## HfTiPd (space group Pnma)
r²SCAN results
DOS within ~0.4 eV of EF: 1.045 states/eV per atom

## KF (space group Pm-3m), (110) surface, 6.7 Å film
PET-MAD-S 1.6 (machine-learned potential) results
surface formation energy: 0.4 J/m²